{"compound": "MnNiZn", "space_group": "Imm2", "method": "r²SCAN", "plasma frequency [eV]": 6.14, "rms Fermi velocity [×10⁵ m/s]": 7.46, "resistivity times mean free path [×10⁻¹⁶ Ω m²]": 11.1, "lowest plasma frequency [eV]": 5.73, "highest plasma frequency [eV]": 6.70, "resistivity times mean free path along best axis [×10⁻¹⁶ Ω m²]": 7.75}
{"compound": "TiRh2Zn", "space_group": "P4/mmm", "method": "r²SCAN", "plasma frequency [eV]": 2.55, "rms Fermi velocity [×10⁵ m/s]": 5.34, "resistivity times mean free path [×10⁻¹⁶ Ω m²]": 42.3, "lowest plasma frequency [eV]": 2.33, "highest plasma frequency [eV]": 2.95, "resistivity times mean free path along best axis [×10⁻¹⁶ Ω m²]": 32.3}
{"compound": "Ta3VGe2C2", "space_group": "P3m1", "method": "r²SCAN", "plasma frequency [eV]": 4.30, "rms Fermi velocity [×10⁵ m/s]": 5.12, "resistivity times mean free path [×10⁻¹⁶ Ω m²]": 15.2, "lowest plasma frequency [eV]": 4.00, "highest plasma frequency [eV]": 4.45, "resistivity times mean free path along best axis [×10⁻¹⁶ Ω m²]": 14.3}
{"compound": "Zr2MoAl", "space_group": "P4/mmm", "method": "r²SCAN", "plasma frequency [eV]": 4.12, "rms Fermi velocity [×10⁵ m/s]": 4.69, "resistivity times mean free path [×10⁻¹⁶ Ω m²]": 14.2, "lowest plasma frequency [eV]": 3.17, "highest plasma frequency [eV]": 4.52, "resistivity times mean free path along best axis [×10⁻¹⁶ Ω m²]": 11.8}
{"compound": "Y8MgNi2Al", "space_group": "Imm2", "method": "r²SCAN", "plasma frequency [eV]": 1.32, "rms Fermi velocity [×10⁵ m/s]": 1.42, "resistivity times mean free path [×10⁻¹⁶ Ω m²]": 45.2, "lowest plasma frequency [eV]": 1.20, "highest plasma frequency [eV]": 1.38, "resistivity times mean free path along best axis [×10⁻¹⁶ Ω m²]": 42.0}
{"compound": "LaAuGa2", "space_group": "Cmcm", "method": "r²SCAN", "plasma frequency [eV]": 4.58, "rms Fermi velocity [×10⁵ m/s]": 6.12, "resistivity times mean free path [×10⁻¹⁶ Ω m²]": 14.9, "lowest plasma frequency [eV]": 3.18, "highest plasma frequency [eV]": 5.33, "resistivity times mean free path along best axis [×10⁻¹⁶ Ω m²]": 11.1}
{"compound": "MnCoZn", "space_group": "I4mm", "method": "r²SCAN", "plasma frequency [eV]": 5.43, "rms Fermi velocity [×10⁵ m/s]": 5.65, "resistivity times mean free path [×10⁻¹⁶ Ω m²]": 11.3, "lowest plasma frequency [eV]": 5.38, "highest plasma frequency [eV]": 5.51, "resistivity times mean free path along best axis [×10⁻¹⁶ Ω m²]": 10.4}
{"compound": "YCu2Zn3", "space_group": "P6/mmm", "method": "r²SCAN", "plasma frequency [eV]": 5.62, "rms Fermi velocity [×10⁵ m/s]": 6.42, "resistivity times mean free path [×10⁻¹⁶ Ω m²]": 10.9, "lowest plasma frequency [eV]": 5.22, "highest plasma frequency [eV]": 6.32, "resistivity times mean free path along best axis [×10⁻¹⁶ Ω m²]": 9.13}
{"compound": "CoNi2Rh9", "space_group": "P4/mmm", "method": "r²SCAN", "plasma frequency [eV]": 6.48, "rms Fermi velocity [×10⁵ m/s]": 4.87, "resistivity times mean free path [×10⁻¹⁶ Ω m²]": 6.27, "lowest plasma frequency [eV]": 6.33, "highest plasma frequency [eV]": 6.56, "resistivity times mean free path along best axis [×10⁻¹⁶ Ω m²]": 6.10}
{"compound": "Ba6Sb3O2", "space_group": "I4/mmm", "method": "r2SCAN+rVV10", "plasma frequency [eV]": 1.55, "rms Fermi velocity [×10⁵ m/s]": 2.36, "resistivity times mean free path [×10⁻¹⁶ Ω m²]": 56.5, "lowest plasma frequency [eV]": 0.28, "highest plasma frequency [eV]": 1.89, "resistivity times mean free path along best axis [×10⁻¹⁶ Ω m²]": 38.2}
{"compound": "TiGa2Al", "space_group": "I-4m2", "method": "r²SCAN", "plasma frequency [eV]": 4.72, "rms Fermi velocity [×10⁵ m/s]": 6.24, "resistivity times mean free path [×10⁻¹⁶ Ω m²]": 14.3, "lowest plasma frequency [eV]": 4.35, "highest plasma frequency [eV]": 4.89, "resistivity times mean free path along best axis [×10⁻¹⁶ Ω m²]": 13.7}
{"compound": "TmCuSi", "space_group": "P6_3/mmc", "method": "r²SCAN", "plasma frequency [eV]": 2.99, "rms Fermi velocity [×10⁵ m/s]": 4.08, "resistivity times mean free path [×10⁻¹⁶ Ω m²]": 27.5, "lowest plasma frequency [eV]": 1.98, "highest plasma frequency [eV]": 3.39, "resistivity times mean free path along best axis [×10⁻¹⁶ Ω m²]": 21.6}